Task: estimate the DFT (LDA) result for Ra2ZnWO6 (Fm-3m) (remark: without LO-TO splitting).
Answer: highest optical phonon frequency at Γ 793 1/cm

Q: What does DFT-r2SCAN give for Ca2CuZnO4 (P4/mmm)?
A: The DOS near EF (about ±0.2 eV) is 0.096 states/eV per atom.